Calculations on OH adsorbed on Ir(111) precovered with 7.8 Cl per nm² (1.03 nm² cell) with rev-vdW-DF2 (remark: the layer rearranges into a higher form than its reference, and a lower one may exist; the search may have missed a lower arrangement of the layer) yield a minimum adsorbate–surface O–Ir distance of 1.93 angstrom and an intramolecular O–H bond length of the adsorbed species of 0.99 angstrom. With RPBE on r²SCAN geometries, we obtain for solute Sb atoms in Al (space group No. 225) (remark: the same calculation in r2SCAN missed its lab check on differences between solutes) a Q_vac (equilibrium, from the most stable site) of 0.85 eV. Calculations on KNbO3 with the perovskite structure (film, (111) orientation, 0% biaxial strain, space group No. 8 (Cm), pseudocubic axes a ≤ b ≤ c) with DFT (PBEsol) (remark: not checked against measurements; functionals give different space groups) yield a mean Nb polar displacement ⟨u_a⟩ of 0.093 angstrom, an average polar displacement of Nb along b of 0.108 angstrom and an average c-axis polar displacement of niobium atoms of 0.107 angstrom. Calculations on perovskite-type SrZrO3 in which hafnium replaces 6 of the zirconium atoms in 8 formula units (single quasirandom supercell, fully relaxed at zero pressure, P21/m phase, pseudocubic lattice parameters a ≤ b ≤ c) with r²SCAN+rVV10 (remark: this method missed its lab check) yield a soft phonon frequency for polarization along a of 138 1/cm, a soft-mode frequency along the b axis of 137 1/cm, a soft-mode frequency along the c axis of 137 1/cm, a relative weight of the soft mode in the phonon part of the permittivity (E ∥ a) of 0.18, a Δε_soft/ε_ion along b of 0.11 and a soft-mode dielectric strength normalised to the sum over all polar phonons (E ∥ c) of 0.12. Calculations on a surface Si atom (bonded to 3 Si, and to O of the adsorbate; 1.6 Å below the adsorbate-free surface's top heavy atom) beside reacted Ti(OMe)4 (turned into C4H13O5Ti (with OH from the slab, on Si)) on Si(100)-(2×1) slab with one OH at the same end of every dimer in a row and one H at the opposite end (at a coverage of 0.85/nm²) with r²SCAN ΔSCF on r²SCAN+rVV10 geometries (remark: its lab check passed, but had no case like this; the surface is metastable, as it has a lower form; other products may be lower) yield a Si 2p3/2 BE (vs. E_vac of the adsorbate-free surface, one-point calibration to experiment) of 104.66 eV, a ΔE_B(Si 2p3/2) relative to the substrate line of 1.09 eV, an initial-state contribution to the Si 2p3/2 core-level shift relative to the substrate peak of 0.79 eV and a final-state (screening) contribution to the Si 2p3/2 binding energy shift from the substrate line of 0.30 eV. Calculations on a V(O)-Ga(Al) pair in sapphire (Al2O3) (M_tot = 0 μ_B at q = 0, M_tot = 1 μ_B at q = -1) with HISS (remark: this method missed its lab check) yield a trap level E_t − E_v (0/1-) of 7.90 eV and a trap depth E_c − E_t (0/1-) of 1.55 eV. With DD-PBE0 on HSE06 geometries, we obtain for a Ca(Ga)-As(N) pair in GaN (charge 0, spin 1/2, about C3v symmetry, nucleus: Ga with 4 N at 1.96 to 1.97 Å, 3.12 Å from the atom with the most spin) a C_Q(⁶⁹Ga) of 1.27 MHz and a Voronoi atomic spin population ρ of 0.003 electrons. Calculations on a self-supporting film (orientation (100), thickness 2.93 nm) of HfN (space group No. 225) (13-layer slab at 300 K, current in the [011] direction, from site projections within atomic spheres) with DFT (r2SCAN) yield a G_layer/G_total (ballistic, layer 7 from the top, Hf/N) of 8.0 %. Calculations on (La_Hf, V_O) defect pair at the 180° domain wall parallel to (010) in the polar orthorhombic Pca2₁ phase of Hf0.5Zr0.5O2 (tetragonal distortion flipped and polar layers in registry (local Pbca), planar cation ordering alternating along c, q = +1, defect at (0, 0, 0) and (0.25, -0.25, 0.25) (non-polar parent cell, fractional), O_3c site, one per 53 Å² of wall) with r²SCAN on r²SCAN+rVV10 geometries (remark: not checked against measurements; the defect's form is only metastable; a lower form, in which an atom hops or much of the host moves, isn't counted; uncorrected for its images' field, which can attract the wall) yield an E_b to the domain wall (positive if attractive) of 0.069 eV. With DFT (r2SCAN), we obtain for the Mo-C pair (Mo on Ru's site and interstitial C) in Ru (space group P63/mmc) (96-site supercell, 3.60 Å apart, sharing 2 host neighbours, C beside 6 Ru) an excess relaxation volume of the pair over the two separated defects combined of -0.1 Å3, a largest displacement among the host lattice atoms of 0.12 angstrom, a q_Bader(Mo) of 0.82 e, a shortest Mo-Ru interatomic distance of 2.63 angstrom, a displacement of Mo from the ideal lattice site of 0.03 angstrom and a q_Bader(C) of -0.84 e. With LAK on r²SCAN geometries, we obtain for cubic SrTiO3 (Pm-3m) containing 2.1×10²¹ cm⁻³ substitutional Y on Sr sites (12.5% site fraction) (periodic neutral impurities, r2SCAN lattice of the undoped host, spin-orbit coupling neglected) (remark: not checked against measurements; forms that distort the whole host were lower) an E_F − E_CBM of 0.225 eV. With transition-state theory on HSE06-D3(BJ)//r²SCAN+rVV10 with a ωB97M-V cluster correction, we obtain for the reaction N-H* + SiH2(NEt2)2 → N-SiH2(NEt2)* + HNEt2 (first ligand exchange) on α-cristobalite SiO2(101) with 4.9 NH2 per nm² (1.63 nm² cell) (remark: r2SCAN+rVV10 missed its lab check on barriers; the surface is metastable, as it has a lower form) a log10 k for the surface reaction of the adsorbed reactant (k in s⁻¹, 100 °C) of -7.3, a log10 k for the surface reaction of the adsorbed reactant (k in s⁻¹, 200 °C) of -3.2, a log10 k for the surface reaction of the adsorbed reactant (k in s⁻¹, 300 °C) of -0.5 and a log10 k for the surface reaction of the adsorbed reactant (k in s⁻¹, 400 °C) of 1.4. With HISS, we obtain for Mn(Zr) in monoclinic ZrO2 (space group No. 14) (M_tot = 4 μ_B at q = -1, M_tot = 5 μ_B at q = -2) a ΔQ (-1/-2) of 2.83 amu^½ Å and a max. atomic displacement, -1/-2 of 0.25 angstrom. Calculations on Ba on Hf's site next to Nb on Hf's site in monoclinic HfO2 (space group P21/c) (charge -2, spin 1/2, about C1 symmetry, nucleus: Hf with 7 O at 2.05 to 2.25 Å, 3.49 Å from the atom with the most spin) with DD-PBE0 on HSE06 geometries (remark: hardly checked against measurements for such a metal; the isotropic part lacks core polarization) yield a Hf-177 isotropic HFCC of 7.36 MHz and an axial part (A∥ − A_iso)/2 of the ¹⁷⁷Hf hyperfine tensor of 0.30 MHz. Calculations on an adlayer of EtCp on Al-terminated Ni2Al3(10-11) (surface cell area 1.21 nm²) with rev-vdW-DF2 (remark: not checked against measurements) yield a mean energy of formation per adsorbate from CH4(g) and H2(g) at 0.8 per nm² of 5.29 eV, a mean energy of formation per adsorbate from CH4(g) and H2(g) at 1.7 per nm² of 5.42 eV, a mean energy of formation per adsorbate from CH4(g) and H2(g) at 2.5 per nm² of 5.55 eV, a mean energy of formation per adsorbate from CH4(g) and H2(g) at 3.3 per nm² of 5.91 eV and a mean energy of formation per adsorbate from CH4(g) and H2(g) at 4.1 per nm² of 6.20 eV. With optB88-vdW//rev-vdW-DF2, we obtain for cyclo[CCH2CHCHCCHCHCH]* → cyclo[CCHCHCHCCHCHCH]* + H* on Rh(100) (remark: not checked against measurements) a reaction energy relative to isolated adsorbed species, without coadsorbate interactions of -0.08 eV.